Task: estimate the HISS result for the (1 1 0) face of ZnNiCoTi (space group F-43m) (4.1 Å thick layer).
Answer: density of electronic states g(E) within roughly 0.2 eV on either side of the Fermi level 0.439 states/eV per atom

Task: estimate the PBEsol result for the (100) surface of Pt4Si (space group P4/nmm) (5.9 Å film) (remark: doubtful).
Answer: density of electronic states g(E) within roughly 0.2 eV on either side of the Fermi level 0.947 states/eV per atom